A neutral nitrogen interstitial in hexagonal Hf3CaN4 [P63/mmc] (48-atom simulation cell, with respect to the elemental phases) was studied in DFT (PBEsol), where its ΔEf equals 2.30 eV.
Within DFT (PBEsol), a neutral Ge-on-Sn antisite in Nb3Mo3SnGe [R3] (32-atom cell, from the pure elements) is found to have a ΔEf of -0.76 eV.
A neutral titanium vacancy in trigonal SnTiS2Se2 [P-3m1] (54-atom simulation cell, with respect to the elemental phases) was studied in DFT-LDA, where its ΔEf equals 6.30 eV.
A neutral palladium-on-tellurium antisite (4-fold site) in rhombohedral Pd3Te8 [R-3] (Pd-rich case, periodic cell with 33 atoms) was studied in optPBE-vdW (remark: doubtful: it includes the strain energy of another functional's geometry), where its ΔEf equals 0.51 eV.
Within DFT (PBEsol), a neutral manganese interstitial in tetragonal MnLiCsTe2 [I-4m2] (45-atom simulation cell, with respect to the elemental phases) (remark: not the ground state) is found to have a ΔEf of 2.14 eV.
A neutral niobium-on-titanium antisite (site 2 of 2) in rhombohedral Mo3NbTi4C4 [R3m] (24-atom simulation cell, with respect to the elemental phases) was studied in PET-OMat-S (machine-learned potential), where its ΔEf equals 0.50 eV.
Within DFT (PBEsol), a neutral yttrium vacancy in cubic Ga12FeY4 [Im-3m] (34-atom simulation cell, with respect to the elemental phases) (remark: doubtful) is found to have a ΔEf of 3.28 eV.
A neutral hydrogen interstitial in triclinic Nb8Ti2Ge3Si3 [P1] (32-atom simulation cell, with respect to the elemental phases) was studied in HSE06 hybrid DFT (remark: doubtful: it includes the strain energy of another functional's geometry), where its ΔEf equals -0.36 eV.
A neutral tellurium-on-manganese antisite (next to 6 Te and 1 Ti) in rhombohedral CrTiMn2Te6 [R3] (30-atom simulation cell, with respect to the elemental phases) was studied in PET-OMat-S (machine-learned potential), where its ΔEf equals 1.52 eV.
Within SCAN+rVV10, a neutral indium-on-aluminum antisite in tetragonal AlGa2InSb4 [I-42m] (32-atom simulation cell, with respect to the elemental phases) is found to have a ΔEf of 0.17 eV.
A neutral zirconium-on-bismuth antisite (site 2 of 2) in rhombohedral ZrBi2CaO6 [R3] (30-atom simulation cell, with respect to the elemental phases) was studied in r2SCAN meta-GGA, where its ΔEf equals -5.27 eV.
A neutral antimony-on-indium antisite (next to 1 Sb and 5 Se) in tetragonal In3SbSe2 [I4/mmm] (30-atom simulation cell, with respect to the elemental phases) was studied in HSE06 hybrid DFT (remark: doubtful: it includes the strain energy of another functional's geometry), where its ΔEf equals 1.08 eV.
A neutral tantalum interstitial in rhombohedral AlTa2C [R3m] (28-atom simulation cell, with respect to the elemental phases) was studied in r2SCAN meta-GGA (remark: doubtful: the cell, or its vacuum, may be too small for this result), where its ΔEf equals 2.98 eV.
A neutral aluminum vacancy in tetragonal Al2Ga8Zn [P4/mmm] (33-atom simulation cell, with respect to the elemental phases) was studied in DFT-LDA (remark: doubtful: it includes the strain energy of another functional's geometry), where its ΔEf equals 0.13 eV.
Within rMS-RPBEl, a neutral hafnium vacancy in tetragonal MoTa2HfC4 [I-4m2] (32-atom simulation cell, with respect to the elemental phases) (remark: doubtful: it includes the strain energy of another functional's geometry) is found to have a ΔEf of 4.69 eV.
Within DFT (PBEsol), a neutral palladium vacancy (next to 8 Pd and 4 Sb) in monoclinic Cu2Pd5Sb [C2/m] (32-atom simulation cell, with respect to the elemental phases) is found to have a ΔEf of 0.71 eV.
Within TM, a neutral hafnium vacancy in tetragonal CoHfSi [P4/nmm] (24-atom simulation cell, with respect to the elemental phases) (remark: doubtful: it includes the strain energy of another functional's geometry) is found to have a ΔEf of 4.72 eV.
A neutral iridium vacancy (11-fold site) in rhombohedral Ir3Ta2Mg2 [R-3m] (28-atom simulation cell, with respect to the elemental phases) was studied in DFT (PBEsol), where its ΔEf equals 3.24 eV.
Within optB88-vdW, a neutral tin vacancy in trigonal PtSnSe4 [P-3m1] (24-atom simulation cell, with respect to the elemental phases) (remark: doubtful: it includes the strain energy of another functional's geometry) is found to have a ΔEf of 2.49 eV.
Within DFT (PBEsol), a neutral Zn-on-Sc antisite in ScRhNiZn [F-43m] (32-atom cell, from the pure elements) is found to have a ΔEf of 0.83 eV.
A neutral Li interstitial in In2GaP2As [I-4m2] (30-atom cell, from the pure elements) was studied in DFT (PBEsol), where its ΔEf equals 0.01 eV.
Within GAM, a neutral nitrogen-on-carbon antisite in monoclinic Zr7C2N5 [C2/m] (42-atom simulation cell, with respect to the elemental phases) (remark: doubtful: it includes the strain energy of another functional's geometry) is found to have a ΔEf of -1.65 eV.
A neutral phosphorus vacancy (site 3 of 4) in rhombohedral Al2InP3 [R3] (48-atom simulation cell, with respect to the elemental phases) was studied in HSE06 hybrid DFT (remark: doubtful: it includes the strain energy of another functional's geometry), where its ΔEf equals 4.35 eV.
A neutral iron-on-aluminum antisite in tetragonal AlCoFe4 [P4/mmm] (24-atom simulation cell, with respect to the elemental phases) was studied in optPBE-vdW (remark: doubtful: it includes the strain energy of another functional's geometry), where its ΔEf equals 0.58 eV.